## Rh3Hf3SiGe2 (space group No. 174)
SCAN results
remark: doubtful: it includes the strain energy of another functional's geometry
mixing energy relative to HfRhGe and HfRhSi in the P-62m structure: -1.649 meV/atom